First-principles data

[r2SCAN+SOC] In2S2Se in C2/c, #15, substitutional Pb on the In site, 1-in-12 replacement (remark: doubtful: it includes the strain energy of another functional's geometry): substitution energy E_sub = 1.59 eV
[PBEsol] KLaS2 in R-3m, (11-20) surface, 6.4 Å film: E_vac − E_VBM = 4.17 eV
[PBEsol] NpB6 in P4/mmm, neutral B vacancy (site 2 of 2), 28-atom cell (remark: doubtful): net spin magnetisation per cell = 0.469 μB, largest on-site spin moment = 3.419 μB
[LDA] In2Ga2SSe3 in Pm (remark: doubtful: it includes the strain energy of another functional's geometry): ΔE_f = -0.53 eV/atom
[PET-MAD-S 1.6 (machine-learned potential)] Ca2Rh3As in R-3m, neutral As vacancy, 24-atom cell, from the pure elements: formation energy = 4.17 eV
[HSE06] Pd5Pt2Fe2 in C2/m, #12, (0 1 0) slab, 3.8 Å thick film (remark: doubtful: it includes the strain energy of another functional's geometry): surface energy σ = 1.68 J m-2
[HSE12s] RbKSc2As2O in I4mm, (100) surface, 10.8 Å film (remark: doubtful: it includes the strain energy of another functional's geometry): surface energy σ = 0.97 J m-2
[r²SCAN] ZnMgSr in P31m, #157: D(E) averaged from about 0.4 eV below to about 0.4 eV above E_F = 0.748 states/eV per atom
[PBEsol] stishovite (SiO2) in P42/mnm, (100) surface, 6.3 Å film: E_vac − E_CBM = 4.05 eV [expt.: SiO2 (phase not stated): electron affinity 0.9 eV]
[PET-OMat-S (machine-learned potential)] CuRhCa3 in Pmmn, #59: ΔE_f = -0.24 eV/atom
[r²SCAN] Ni4PtCo2Fe in P4mm, #99, neutral Fe antisite on the Co site, 32-atom supercell, referenced to the pure elements (remark: doubtful: it includes the strain energy of another functional's geometry): formation energy = -0.12 eV
[PET-OMat-S (machine-learned potential)] Sn6InAu5 in P-3m1, #164, substitutional Sb on the Sn site (site 3 of 3), 1-in-18 replacement: substitution energy E_sub = 0.24 eV
[MACE-MPA-0 (machine-learned potential)] CrMo2CN2 in P-6m2, Se substituting for N, 1 in 8: substitution energy E_sub = 2.89 eV
[MACE-MPA-0 (machine-learned potential)] AlZn3Sc2 in P63/mmc, #194: ΔE_f = -0.39 eV/atom
[rigid-ion Morse (force field)] SnZrO4 in C2/c, #15: cell volume per atom = 11.8 Å³ per atom
[SevenNet-l3i5 (machine-learned potential)] HfMgO3 in R-3, #148: frequency of the lowest Γ-point optical mode (negative values denote imaginary frequencies) = 118.2 cm-1